Compound; Space group; System; Theory; Remark; Defect–defect interaction energy (negative if attractive) [eV]
In3Zn2Ga10P15; P1; far pair; GFN1-xTB (tight binding); -; 0.035
Co6Ta3AsP5; P31c; distant dopant pair; HSE03; doubtful: it includes the strain energy of another functional's geometry; -0.038
Zr10Ti2PdIn3; Pmm2; close pair; HSE06; doubtful: it includes the strain energy of another functional's geometry; -0.077
Rh-Al-Pt compound Rh3Al2Pt22; P1; distant dopant pair; PBEsol; doubtful: the reference from which the result counts may be unsound; 0.273
Cu2As2ClF9; P1; close pair; HSE06+D3(BJ); "not the ground state; doubtful: it includes the strain energy of another functional's geometry"; -0.027
Th9Li18As16Se2; C2/m; middle pair; r²SCAN; doubtful; 0.093
Zn2Cu4Si2TeSe7; Cc; middle pair; PBEsol; -; -0.046
Al4Sc4SO11; P1; distant dopant pair; r²SCAN+D3(BJ); doubtful: the cell isn't fully relaxed; -0.544